Calculated properties

With harmonic transition-state theory on optB88-vdW//rev-vdW-DF2, we obtain for the reaction SiCl2* → SiCl* + Cl* on Sc/Si-terminated ScSi(010) (axes c < a < b) (remark: the same calculation in rev-vdW-DF2 missed its lab check on barriers; the program warned about an electronic state; a bond is so stretched that an adsorbate may be little more than its pieces; the barrier may be far too high, as the path may not begin at the reactant's lowest pose; only an estimate, as no saddle converged) a log10 of the backward rate constant in s⁻¹ (300 °C, per site at unit coverages) of -3.6.

With transition-state theory on optB88-vdW//r²SCAN+rVV10 (no better than guessing on published processes), we obtain for the initial uptake of Si2H6 with no inhibitor on bare Si(100), with buckled dimers (p(2×2)) versus dried amorphous SiO2, with strained, exposed Si and 1.4 free OH per nm² (precursor at 10 Pa) (remark: r2SCAN+rVV10 missed its lab check on sticking probabilities; first steps on ideal surfaces, not a film's selectivity; one patch of a glass that a learned potential made; the limits are for a further step that takes 1 s or no time; the slab has a lower form; this approach missed its lab check on selectivity; uptake on dried SiO2 may be too low) a lower limit of log10 of the uptake rate on bare Si over that on dried SiO2 (500 °C) of 0.6, a lower limit of log10 of the uptake rate on bare Si over that on dried SiO2 (600 °C) of 0.6, a upper limit of log10 of the uptake rate on bare Si over that on dried SiO2 (500 °C) of 4.8 and a upper limit of log10 of the uptake rate on bare Si over that on dried SiO2 (600 °C) of 5.7.

With r²SCAN+rVV10, we obtain for Zn/Zr co-substituted wurtzite AlN with cation-site fractions of 16.7% Zn and 16.7% Zr ((0001) film at +2% biaxial strain, one quasi-random Al32Zn8Zr8N48 cell) (remark: the same calculation in HSE06 missed its lab check) a calculated band gap (counting any defect levels) of 2.11 eV.

With BEEF-vdW on rev-vdW-DF2 geometries, we obtain for an ordered monolayer of C6H6O (R-OH → RO* + H*, R = phenyl, H* on a surface anion) on bare α-Al2O3(0001) (2.56 molecules per nm², 1 per cell) (remark: not checked against measurements) a reaction energy per molecule (from the uncoated surface and the gas, negative if favourable) of -1.85 eV.

Calculations on Ba-doped polar orthorhombic HfO2 (Pca2₁) with Ba on 3.12% of cation sites and charge-compensating vacancies on 1.56% of O sites ((001) film at +2% biaxial strain, one quasi-random Hf31BaO63 cell, uniform polarization reversal with the polar and spacer layers swapping roles) with DFT-PBEsol (remark: not checked against measurements) yield a switching barrier of 21.1 meV per formula unit, an energy of the reversed state relative to the start, with the dopants left in place of 17.4 meV per formula unit and a spontaneous polarization (half the charge switched along c) of 42.1 μC/cm².

Calculations on SiH2(ads) on clean Ru(0001) (coverage 0.99 per nm², intact) with r²SCAN+rVV10 (remark: partly dissociated, with a bond stretched by over 18%; at best metastable, as a reacted form is lower in r2SCAN+rVV10) yield a deformation energy of the surface of 0.14 eV, a deformation energy of the adsorbate of 0.42 eV, an interaction energy of the deformed adsorbate and surface of -5.62 eV, a nonlocal dispersion term of the adsorption energy of -0.26 eV, a zero-point energy change on adsorption of 0.11 eV and a highest harmonic wavenumber of the adsorbate of 2186 cm-1.

With RPBE at r²SCAN's lattice, we obtain for a H interstitial next to the O self-interstitial (H_i–O_i) in Ga1 In1 O4 Zn1 (P2/m) (Ga and Zn ordered in rows, charge -1, C1 but nearly Cs symmetry, local vibrational mode: the highest of 4 found about its light atoms, mainly a stretch of O-H) (remark: the defect has a further local mode, which wasn't calculated) a harmonic wavenumber of 3699 cm-1.

With HSE06 on r²SCAN geometries, we obtain for an O atom (bonded to 1 In and 3 Zn; 3.09 Å from the defect) at interstitial H (charge -1; as H on metal; nearest metals In at 1.9 Å, Zn at 1.9 Å, Zn at 2.4 Å, In at 2.5 Å and Ga at 3.2 Å) in In-Ga-Zn oxide (amorphous, 5:1:6 metal atomic ratio) (remark: such values missed their lab check; a learned potential made the glass; usually not the lowest form at this charge; the sign means little, as η is near 1) a quadrupole coupling C_Q of ¹⁷O of -2.11 MHz.

Calculations on RhH(PF3)3* dissociation into RhH(PF3)2* and PF3* on the Al/Rh-terminated RhAl(110) surface with harmonic transition-state theory on rev-vdW-DF2 (remark: this method missed its lab check on barriers) yield a log10 of the forward rate constant in s⁻¹ (200 °C) of 5.0, a log10 of the forward rate constant in s⁻¹ (300 °C) of 6.5, a log10 of the forward rate constant in s⁻¹ (400 °C) of 7.5 and a log10 of the backward rate constant in s⁻¹ (300 °C, per site at unit coverages) of 0.4.

With r²SCAN-D4//ωB97X-D3(BJ), we obtain for the MoH2Cl⁻ + Cl dissociation channel of electron attachment to an isolated MoH2Cl2 molecule (remark: not checked against measurements) a thermochemical threshold energy at 0 K of 2.22 eV.

Calculations on the aqueous reaction HF + H4O6Si4 (SMILES O1[SiH]2O[SiH]3O[SiH]1O[SiH](O2)O3) → H5FO6Si4 (SMILES O[SiH]1O[SiH]2O[SiH](F)O[SiH](O1)O2) (undissociated molecules at 1 mol/L in pure water, no explicit solvent) with ωB97M-V/C-PCM//B3LYP-D4 (remark: checked against only a few measurements) yield a Gibbs energy of reaction at 25 °C of -78.9 kJ/mol.

With PBE0-D3(BJ)//ωB97X-D3(BJ), we obtain for the gas-phase EI fragmentation pathway GaO2 + e⁻ → GaO + O⁺ + 2e⁻ (remark: not checked against measurements) a thermochemical threshold energy at 0 K of 16.85 eV.

Calculations on wurtzite Al0.67Sc0.33N with Ga on 8.33% of the cation sites ((0001) film at +3% biaxial strain, one quasi-random Al28Sc16Ga4N48 cell, uniform polarization reversal through the layered hexagonal structure) with HSE06 on r²SCAN+rVV10 geometries (remark: not checked against measurements) yield a switching barrier of 84.2 meV per formula unit.

Calculations on the aqueous-phase deprotonation step [MoO2(C2H4NO2)(C2H5NO2)(OH)] → [MoO3(C2H4NO2)(C2H5NO2)]⁻ + H⁺ (ligand, in any protonation state: glycinate) with r²SCAN-D4/SMD//B3LYP-D4 with 12 explicit outer waters (remark: the same calculation in ωB97M-V/SMD missed its lab check; the method's mean absolute error on like measurements is 2.6 log units) yield a pKa at 25 °C of -0.6.

With harmonic transition-state theory on r²SCAN+rVV10//rev-vdW-DF2, we obtain for CH3Cl* → CH3* + Cl* on the N-terminated ε-TaN(10-11) surface (remark: the same calculation in rev-vdW-DF2 missed its lab check on barriers) a log10 of the forward rate constant in s⁻¹ (200 °C) of 13.0, a log10 of the forward rate constant in s⁻¹ (300 °C) of 13.1, a log10 of the forward rate constant in s⁻¹ (400 °C) of 13.1, a log10 of the backward rate constant in s⁻¹ (300 °C, per site at unit coverages) of -11.6 and a log10 of the reaction probability per collision from the gas (300 °C) of 0.0.

Calculations on Ru on the Zr site (Ru_Zr) in monoclinic ZrO2 (P21/c) (charge -2) with DFT (r2SCAN) (remark: such values missed their lab check, which had only other elements) yield an initial-state Zr 3d binding-energy shift from the perfect crystal (one atom 3.0 Å from the defect's centre) of -0.39 eV, an initial-state Zr 3d binding-energy shift from the perfect crystal (one atom 3.3 Å from the defect's centre, the lower in value of 2 sorts there) of -0.44 eV, an initial-state Zr 3d binding-energy shift from the perfect crystal (one atom 3.3 Å from the defect's centre, the higher in value of 2 sorts there) of -0.34 eV, an initial-state Zr 3d binding-energy shift from the perfect crystal (one atom 3.4 Å from the defect's centre) of -0.37 eV, an initial-state Zr 3d binding-energy shift from the perfect crystal (one atom 3.6 Å from the defect's centre) of -0.43 eV and an initial-state Zr 3d binding-energy shift from the perfect crystal (one atom 3.7 Å from the defect's centre) of -0.51 eV.

Calculations on the gas-phase reaction TiCp2Cl2 + NH3 → TiCp2Cl(NH2) + HCl with CCSD(T)//PBE0-D3(BJ) (remark: not checked against measurements) yield a reaction enthalpy at 298 K of 79.2 kJ/mol.

Calculations on a-In-Ga-O (In:Ga = 1:2) containing an O_i defect (at a site where it rests at charge 0 as a peroxide ion, with O bonded to Ga at 1.95 Å, In at 2.20 Å, and O bonded to Ga at 2.02 Å, In at 2.17 Å, Fermi level at the conduction band minimum, against ½O2) with DFT (r2SCAN) (remark: a learned potential made the glass; not checked against measurements, and a related check on crystals missed; one site in one model) yield a formation energy (charge 0) of 0.13 eV and a formation energy (charge -2) of -1.57 eV.

Calculations on an O atom (bonded to 2 Si at 1.61 to 1.63 Å with an angle of 147°; 2.6 Å into the amorphous SiO2 from the Si/SiO2 interface at the channel's lower face) in a stack of ZrO2 on Si(001) with an interfacial SiO2 layer with r²SCAN ΔSCF on HSE06 geometries (remark: atoms' shifts narrowly missed their lab check; one small model of the interface) yield a core-level O 1s binding-energy shift (relative to the mean line inside the amorphous SiO2 on the channel's upper face) of -0.02 eV.

With r²SCAN on HSE06 geometries, we obtain for Al on the Si site (Al_Si) in low quartz (SiO2) (charge 0, spin 1/2, about C1 symmetry, nucleus: O with 2 Si at 1.60 to 1.62 Å, 2.57 Å from the atom with the most spin) (remark: HSE06, which gave the structure, may spread the hole too far; in a test radical the isotropic part was over 25% off the all-electron value) an isotropic ¹⁷O hyperfine coupling a of -6.54 MHz and an axial ¹⁷O hyperfine coupling b (A∥ = a + 2b) of -13.7 MHz.

With B3LYP-D4/C-PCM with no outer waters, we obtain for aqueous [Zn(C2H4NO2)(H2O)4]⁺ (octahedral, singlet, ligand bound by 1 amine N and 1 carboxyl O; ligand, in any protonation state: glycinate) a O-H bond length of the most positive H of 0.971 Å, a zero-point energy of 438.4 kJ/mol and a coordination number of Zn of 6.

Calculations on the Si/Ti-terminated (131) surface of C54-type TiSi2 containing one B-on-Ti point defect 0.6 Å deep (axes a < b < c, B relaxes off the site) with rev-vdW-DF2 (remark: metastable, as a structure with a displaced host atom lies over 1 eV lower) yield a height of B above the clean surface's top atoms of -1.55 Å, a displacement of B from the lattice site of 1.06 Å, a distance from B to the nearest Si of 2.05 Å, a distance from B to the nearest Ti of 2.37 Å, a Bader charge of B of -1.20 e and a largest displacement of a host atom of 0.61 Å.

Calculations on the reaction O-H* + MoCp2H2 → O-MoH(C5H5)2* + H2 (MoCp2H2 = bis(cyclopentadienyl)dihydridomolybdenum) on H/O/TiN(111) with a full O layer on the next-layer N sites and an H:O ratio of 1:3, H sitting on O (0.93 nm² cell, gas at 10 Pa) with transition-state theory on optB88-vdW//r²SCAN+rVV10 (remark: r2SCAN+rVV10 missed its lab check on sticking probabilities; from a constrained structure, not a true saddle; with estimated vibrations) yield a log10 of the net rate per site in s⁻¹, ignoring competing reactions (150 °C) of -1.8, a log10 of the net rate per site in s⁻¹, ignoring competing reactions (250 °C) of -1.5, a log10 of the net rate per site in s⁻¹, ignoring competing reactions (350 °C) of -1.4 and a log10 of the net rate per site in s⁻¹, ignoring competing reactions (450 °C) of -1.3.

With r²SCAN with HSE06 band edges, we obtain for a P interstitial (P_i) in ordered Hf0.5Zr0.5O2 (P21) (an ordered alloy, in the growth that favours it most, with chemical potentials relative to the elements of 0 eV for P) (remark: a lower state may be missing; an unsure finite-size correction; not checked against measurements) a formation energy with Fermi level at valence band top (charge +5) of -9.35 eV and a formation energy with Fermi level at valence band top (charge +4) of -5.97 eV.